Simulation summary

Formula & System & Method & Remark & Activation barrier (from the adsorbed state) [eV] & Transition-state energy (relative to the separated reactants) [eV] \\
\hline
clean In2O3(111), bixbyite (D5_3) structure & ligand transfer O* + NbCl5 → O-NbCl4* + Cl*, which hands Cl to a top In atom (originally bonded to 5 O), 1.78 nm² surface cell & rev-vdW-DF2//r2SCAN+rVV10 & not checked against measurements; a higher saddle may lie on the way & 1.08 & -1.28 \\